Simulation summary

Q: What does r2SCAN meta-GGA give for the Ba1 La1 N3 Nb2 O3(010) surface (space group Pc, no. 7)?
A: The surface energy σ is 1.30 J/m^2.

Q: What does r2SCAN+rVV10 give for the (010) surface of Tb2CoGeO6 (space group P21/c)?
A: The surface energy σ is 1.66 J/m^2.

Task: estimate the r2SCAN+rVV10 result for the Ag3 Au3 Ge10 P12(02-21) surface (space group R3m, no. 160).
Answer: surface energy σ 0.80 J/m^2

Task: estimate the r2SCAN meta-GGA result for the (100) surface plane of PrScO3 (praseodymium scandate) (space group Pnma, no. 62).
Answer: surface energy σ 1.34 J/m^2

Task: estimate the r2SCAN meta-GGA result for the (2-1-13) surface of Pb2FeOsO6 (space group R3).
Answer: surface energy σ 0.82 J/m^2

Q: What does r2SCAN+rVV10 give for the (111) surface of Cd2Se3S (space group Pm)?
A: The surface energy σ is 0.49 J/m^2.

Task: estimate the r2SCAN meta-GGA result for the (101) surface of NdCrB4 (space group Pbam).
Answer: surface energy σ 2.53 J/m^2

Q: What does r2SCAN meta-GGA give for the (110) surface of Sr3LaO4 (space group Pm-3m)?
A: The surface energy σ is 0.79 J/m^2.

Task: estimate the r2SCAN+rVV10 result for the (110) surface plane of CS2 (carbon disulfide) (space group Cmce, no. 64).
Answer: surface energy σ 0.11 J/m^2

Q: What does r2SCAN meta-GGA give for the Co1 Fe1 Pt1(110) surface (space group I4mm, no. 107)?
A: The surface energy σ is 2.11 J/m^2.

Task: estimate the r2SCAN meta-GGA result for the (201) surface of Lu2Sc2SiBiTe2 (space group C2/m).
Answer: surface energy σ 0.80 J/m^2

Q: What does r2SCAN meta-GGA give for the Al1 Na3 Nb2 O6(10-14) surface (space group R-3m, no. 166)?
A: The surface energy σ is 1.38 J/m^2.